Calculated properties

1. monoclinic Sr₃Zn₂Sn₂ [No. 12], Ca_Sr (12-fold site), 1 in 15: BEEF-vdW (remark: doubtful: it includes the strain energy of another functional's geometry) substitutional energy 0.21 eV
2. Mg₃AuAg₂, (101) surface slab, about 9 Å thick ({310} on the underlying cubic axes): optB88-vdW mean density of states in a window of roughly ±0.2 eV centred on E_F 0.347 states/eV per atom
3. P2WO8 [P-3m1], sheet, 2 layers: HSEsol ionization potential (IP) 11.05 eV
4. orthorhombic ordered Cd₀.₂Hg₀.₈S₀.₂Se₀.₈ [No. 44]: Stillinger-Weber (force field) (remark: without LO-TO splitting) highest Γ-point phonon frequency 336 1/cm
5. Mg₂MnCl₆, 2D form: HSE06 ionization potential (IP) 7.92 eV
6. Ta2WMoP4 [P-6m2], (11-20) surface, 8.1 Å film: r2SCAN surface energy per unit area 2.58 J m-2
7. Sr2CaZn9 [C2/m], (100) surface, 13.5 Å film: PBEsol mean density of states in a window of roughly ±0.2 eV centred on E_F 0.527 states/eV per atom
8. cubic Rh₆SnSb [No. 225], V_Sn×, 32-atom cell: LAK mean density of states in a window of roughly ±0.4 eV centred on E_F 0.890 states/eV per atom
9. tetragonal Pb₃Sn₂S₃Se₂ (110) surface [No. 107], 11.8 Å film: LDA (remark: doubtful: it includes the strain energy of another functional's geometry) surface energy per unit area 0.26 J m-2
10. InAl5As6 [C2]: M06-SX theoretical max. energy gap near E_F 2.180 eV, theoretical HOMO-LUMO energy gap ΔE_HL 2.180 eV
11. orthorhombic Sc₃Se₂S (100) surface [No. 71], 5.6 Å film: HSE06 theoretical E_gap 0.00 eV
12. Ti₃C₂Si MAX phase, B_C, 1 in 16: PET-MAD-S 1.6 (machine-learned potential) substitutional energy 1.44 eV
13. tetragonal V₂CoGa [No. 123], Va_Ga×, 32-atom cell: HSE06 mean density of states in a window of roughly ±0.4 eV centred on E_F 0.675 states/eV per atom
14. orthorhombic MoCoGe [No. 62]: PET-OMat-S (machine-learned potential) heat of formation -0.16 eV/atom
15. monoclinic In₅AlP₆ [No. 6]: PBEsol cell volume per atom 24.5 Å³/atom
16. orthorhombic BaCu₂Si (100) surface [No. 59], 12.5 Å film: HSE06 WF 2.82 eV
17. WCu₄Al₃, (110) surface slab, about 8 Å thick, with Pt for the outermost Al: HSE06 WF 4.71 eV
18. monoclinic Cu₂HgSnSe₂Te₂ [No. 5], In_Sn, 16.7% In: r2SCAN lattice constant a 13.36 angstrom, b 6.044 angstrom, length of lattice vector c 6.048 angstrom, average distance from the impurity site to the 4 nearest atoms 2.707 angstrom, atomic volume change ΔΩ/Ω_0 -0.153 %
19. tetragonal In₃BiTe₄ [No. 139], In_Te× (next to 2 Bi and 4 In), 32-atom cell: PBEsol mean density of states in a window of roughly ±0.4 eV centred on E_F 0.422 states/eV per atom
20. VRh, (001) film, about 13 Å thick (on the ordered crystal's own axes), with Pd for the outermost Rh: PBEsol mean density of states in a window of roughly ±0.2 eV centred on E_F 0.971 states/eV per atom
21. tetragonal ScTi₂Ru₃ [No. 123], Ti_Ru× (next to 6 Ru, 4 Sc and 4 Ti), 54-atom cell, from the pure elements: OFR2 (remark: doubtful: it includes the strain energy of another functional's geometry) formation energy 1.92 eV
22. Sr4FeCo3N8 [Cm]: r2SCAN mean density of states in a window of roughly ±0.4 eV centred on E_F 0.585 states/eV per atom, ΔH_mix relative to SrFeN₂ (Cmce) and SrCoN₂ (Cmce) -4.683 meV/atom
23. Cs3MnO3 [P1], neutral O vacancy (site 3 of 3), 28-atom cell: r2SCAN M_tot per cell 0.000 Bohr magnetons, highest spin magnetic moment among all atomic sites 3.547 Bohr magnetons
24. Sc6O5 [C2/m], neutral O vacancy (site 3 of 3), 33-atom cell, O-rich: LDA (remark: doubtful: it includes the strain energy of another functional's geometry) formation energy 7.05 eV
25. tetragonal Sr₂Cu₆As₅ [No. 139]: PET-OMat-S (machine-learned potential) cell volume per atom 18.3 Å³/atom
26. monoclinic ordered In₀.₄Al₀.₆P₀.₄As₀.₆ (100) surface [No. 5], 18.2 Å film: r2SCAN electron affinity χ 3.42 eV
27. monoclinic AlGaS₂Se [No. 9]: DSH theoretical E_gap 4.31 eV
28. hexagonal Zr₄ZnInC₂ [No. 187]: r2SCAN lattice constant a 3.339 angstrom, length of lattice vector c 14.71 angstrom, ρ 6.656 g/cc, ⟨d_NN⟩ 2.497 angstrom, shortest interatomic distance 2.292 angstrom
29. Ba2In7Al [C222], Pb substituting for In (site 1 of 5), 1 in 21: r2SCAN substitutional energy 0.28 eV
30. tetragonal Ag₅Cu₂ (110) surface [No. 139], 10.0 Å film: r2SCAN+SOC mean density of states in a window of roughly ±0.2 eV centred on E_F 0.309 states/eV per atom
31. In2SeS [Pmn21], (110) surface, 7.6 Å film: HSE06 theoretical E_gap 1.45 eV
32. tetragonal ZrVN₂ [No. 141], Co_V, 1 in 8: vdW-DF (remark: not the ground state) mean density of states in a window of roughly ±0.4 eV centred on E_F 0.591 states/eV per atom, DOS spin polarization near E_F 44.76 %, M_tot per cell 14.32 Bohr magnetons, highest spin magnetic moment among all atomic sites 2.033 Bohr magnetons